Computed values

1. monoclinic Bi3SbS6 (P21/m): r2SCAN+D4 bulk modulus B 33 GPa
2. rhombohedral Ti3Ni4Zn (R-3m), (01-18) surface plane, non-spin-polarized: r2SCAN vacuum work function 4.17 eV
3. triclinic VS2I2 (P-1): r2SCAN+D4 largest atomic magnetic moment 1.08 μB, volume magnetization μ0M 0.00 T, ferromagnetic stabilization energy relative to the lowest competing magnetic order -86 meV per magnetic atom
4. V5Mn6Ga (Immm): r2SCAN bulk modulus B 88 GPa
5. triclinic Na12Co4SiO4(CO3)4(PO4)3 (P1): r2SCAN+U G 22 GPa, Young's modulus of elasticity 60 GPa
6. monoclinic Zn3Al2S6 (C2): r2SCAN mass density 3.28 g/cm^3, signed distance to the hull of all other phases (positive above) 20 meV/atom, cohesive energy per atom 3.76 eV/atom
7. monoclinic Zn8SbO5(BO3)2(OH)3 (C2): r2SCANh calculated direct band gap 1.58 eV, calculated band gap with SOC 1.56 eV, mass density 4.20 g/cm^3, signed distance to the hull of all other phases (positive above) 134 meV/atom
8. orthorhombic Hf2HgN (Cmcm): LDA Wulff-averaged surface energy 1.79 J m⁻², relative area of the most exposed facet family in the Wulff construction 27 %, particle flatness (Wulff model) 1.35, crystal elongation from the Wulff construction 1.06, equilibrium morphology sphericity 0.91, formation energy of a 5 nm nanoparticle -0.996 eV/atom
9. orthorhombic HgCd2Te2S (Cmc21): r2SCAN+rVV10 magnetic moment 0.00 μB/atom
10. HgIn2Se3 (R3m): r2SCAN+rVV10 E_f -0.43 eV/atom
11. rhombohedral AgScSe2 (R3m): HSE06 calculated direct band gap 2.41 eV, calculated band gap with SOC 1.52 eV
12. rhombohedral Sr12CaAu7 (R-3), (3-1-21) surface plane: r2SCAN surface energy per unit area 0.45 J m⁻²